Computed values

| crystal | symmetry | case | method | remark | surface energy [J/m2] | experimental value |
|---|---|---|---|---|---|---|
| CdHgS2 | P3m1, trigonal | (11-20) slab, t_film = 6.2 Å | PBE | - | 0.26 | - |
| SnSi2CGe2 | Cm | (010) surface, 7.4 Å film | PBE | - | 0.66 | - |
| CuRu3 | Pm-3m, cubic | (111) slab, t_film = 6.5 Å | r2SCAN | doubtful: it includes the strain energy of another functional's geometry | 1.99 | - |
| BaLiTeF | P4/nmm | (100) surface, 8.9 Å film | SevenNet-l3i5+D3(BJ) (machine-learned potential) | - | 0.67 | - |
| N3Nb2Ta | R32, rhombohedral | (10-10) slab, t_film = 7.4 Å | r2SCAN | - | 3.28 | - |
| HfO4Sn | Cmmm, orthorhombic | (100) slab, t_film = 6.7 Å | r2SCAN | - | 1.04 | - |
| niobium phosphide (NbP) | I4_1md, tetragonal | (110) slab, t_film = 4.7 Å | vdW-DF-C09 | doubtful: it includes the strain energy of another functional's geometry | 2.47 | - |
| CoNiSi4 | P4/mmm, tetragonal | (101) slab, t_film = 9.2 Å | LDA | doubtful: it includes the strain energy of another functional's geometry | 1.63 | - |
| chromium disilicide (CrSi2) | P6_422, hexagonal | (0001) slab, t_film = 8.4 Å | PBEsol | - | 2.18 | - |
| cristobalite-type germanium dioxide | P4_12_12, tetragonal | (001) slab, t_film = 9.1 Å | SevenNet-l3i5+D3(BJ) (machine-learned potential) | - | 1.55 | - |
| PtRb2S2 | Immm, orthorhombic | (100) slab, t_film = 5.5 Å | PET-MAD-S 1.6 (machine-learned potential) | - | 0.94 | - |
| zirconium germanate (ZrGeO4) | I4_1/a, tetragonal | (001) slab, t_film = 7.9 Å | LDA | doubtful: it includes the strain energy of another functional's geometry | 1.59 | - |
| delafossite PdCoO2 | R-3m | (11-20) surface, 5.7 Å film | PBE | - | 1.47 | - |
| iron monoboride (FeB) | Pnma, orthorhombic | (001) slab, t_film = 4.0 Å | MS2 | doubtful: it includes the strain energy of another functional's geometry | 2.64 | - |
| MoSi6W2 | C2/m, monoclinic | (100) slab, t_film = 5.9 Å | PBE | - | 2.37 | - |
| fcc platinum | - | (110) slab, t_film = 7.0 Å | LDA | doubtful: it includes the strain energy of another functional's geometry | 2.45 | Pt (Fm-3m): mean surface energy = 2.28 J/m² (polycrystal) |